C7H7NO3S (space group P-1), at 6 GPa by evGW0@r²SCAN => calculated Eg 4.00 eV
Hf2CSe (space group P63/mmc), +0.8% biaxial strain in the (0001) plane by LDA => calculated Eg 0.00 eV
C20H20S2 (space group P-1, No. 2) by HSE06+D3 => calculated Eg 3.55 eV
Sn3MoS4Se4 (space group P3m1, No. 156) by r²SCAN+rVV10 => calculated Eg 0.00 eV
NbTl2CsS4 (space group I-42m, No. 121) by r²SCANh => calculated Eg 3.46 eV
Na2Sc2SbCl5 (space group I4/mmm), at 1 GPa by r²SCAN+D3(BJ) (remark: doubtful: the gap is so narrow that the bands may be crossed or inverted) => calculated Eg 0.07 eV
Ga5InP4Sb2 (space group P3m1) by PBEsol => calculated Eg 0.00 eV
C6H6BrN (space group P2_1/m, No. 11), at 1.5 GPa by LDA => calculated Eg 3.48 eV